Formula & Space group & Case & Functional & Remark & Defect formation enthalpy ΔHf [eV] \\
\hline
monoclinic CdHg₂S₃ & Cm & point defect Hg(Cd)⁰, 30-atom cell, μi = μi(pure element) & DFT-PBEsol & - & 0.87 \\
tetragonal TiWRu₃Co₃ & P4mm & point defect V(Ti)⁰, 32-atom cell, μi = μi(pure element) & DFT-HSE06 & doubtful: it includes the strain energy of another functional's geometry & 5.15 \\
orthorhombic Nb₅WC₂N₄ & Imm2 & point defect V(N)⁰ (next to 6 Nb), 24-atom cell, μi = μi(pure element) & PET-OMat-S (machine-learned potential) & - & 3.78 \\
CuAuSn & F-43m & neutral Sn vacancy, 24-atom cell, from the pure elements & WC & doubtful: it includes the strain energy of another functional's geometry & 2.51 \\
W3Mo & P4/mmm & neutral W vacancy (next to 4 Mo and 4 W), 32-atom cell, W-rich & DFT-PBEsol & doubtful & 3.39 \\
Mg6YAg4 & P-6m2 & neutral Mg vacancy (4-fold site), 33-atom cell, from the pure elements & DFT-HSE06 & doubtful: it includes the strain energy of another functional's geometry & 0.94 \\
rhombohedral Sc₂AuAl₃ & R-3m & point defect Cᵢ⁰, 24-atom cell, μi = μi(pure element) & PET-OMat-S (machine-learned potential) & - & 1.39 \\
monoclinic ordered Hf₁.₅Zr₀.₅N & C2/m & point defect Hᵢ⁰, 36-atom cell, μi = μi(pure element) & PET-MAD-S 1.6 (machine-learned potential) & - & -0.70 \\
hexagonal TiNbGaC & P-6m2 & point defect V(Ga)⁰ (next to 6 Ga and 6 Ti), 32-atom cell, μi = μi(pure element) & optB88-vdW & doubtful: it includes the strain energy of another functional's geometry & 2.67 \\
monoclinic Ca₃Au₂Ga₇ & C2/m & point defect Caᵢ⁰, 36-atom cell, μi = μi(pure element) & PET-OMat-S (machine-learned potential) & - & 1.31 \\
orthorhombic CaLa₃Te₄ & Cmmm & point defect V(Te)⁰ (next to 2 Ca and 4 La), 32-atom cell, μi = μi(pure element) & DFT-HSE06 & doubtful: it includes the strain energy of another functional's geometry & 4.29 \\
monoclinic TiMoGe₄ & C2/m & point defect V(Ge)⁰ (next to 5 Ge, 3 Mo and 2 Ti), 36-atom cell, μi = μi(pure element) & DFT (LDA) & doubtful: it includes the strain energy of another functional's geometry & 2.43 \\
Sn7Si5 & Pm & neutral Sn vacancy (site 7 of 7), 24-atom cell, Si-rich & DFT-r2SCAN & doubtful & 3.07 \\
IrInO4 & P2/c & neutral Ir vacancy, 24-atom cell, from the pure elements & DFT-HSE06 & doubtful: it includes the strain energy of another functional's geometry & 8.42 \\
orthorhombic Ni₂InSn & Pmm2 & point defect Ni(Sn)⁰ (site 2 of 3), 24-atom cell, μi = μi(pure element) & DFT-HSE06 & doubtful: it includes the strain energy of another functional's geometry & 1.13 \\
Si11C & Pmm2 & neutral Si vacancy (site 3 of 7), 48-atom cell, Si-rich & DFT-PBEsol & - & 2.56 \\
orthorhombic Na₃B₂₀ & Cmmm & point defect V(B)⁰ (site 4 of 6), supercell size: 46 atoms, chemical potential limit: B-rich & DFT (LDA) & doubtful: it includes the strain energy of another functional's geometry & 3.48 \\
tetragonal HfTa₂MoC₄ & I-4m2 & point defect V(Hf)⁰, 32-atom cell, μi = μi(pure element) & DFT-r2SCAN & - & 4.61 \\
trigonal BaBAsO₅ & P3₁21 & point defect Bᵢ⁰, 24-atom cell, μi = μi(pure element) & revTPSS & doubtful: it includes the strain energy of another functional's geometry & -0.22 \\
monoclinic ordered Ga₀.₆₂₅Al₀.₃₇₅As₀.₇₅Sb₀.₂₅ & Pm & point defect Al(Sb)⁰ (next to 1 Al and 3 Ga), 32-atom cell, μi = μi(pure element) & AM05 & doubtful: it includes the strain energy of another functional's geometry & 1.82 \\
monoclinic RuFeTe₄ & P2/m & point defect V(Ru)⁰, 24-atom cell, μi = μi(pure element) & SevenNet-0 (machine-learned potential) & - & 0.75 \\
monoclinic Ta₄Nb₃VC₈ & P2/m & point defect Cᵢ⁰, 32-atom cell, μi = μi(pure element) & mBEEF & doubtful: it includes the strain energy of another functional's geometry & 4.03 \\
trigonal SrSbAsO₆ & P312 & point defect Oᵢ⁰, 27-atom cell, μi = μi(pure element) & optB86b-vdW & doubtful: it includes the strain energy of another functional's geometry & 1.39 \\
Zr6NbC7 & R-3m & neutral Zr vacancy (site 1 of 3), 42-atom cell, from the pure elements & r²SCAN+SOC & doubtful: it includes the strain energy of another functional's geometry & 9.48 \\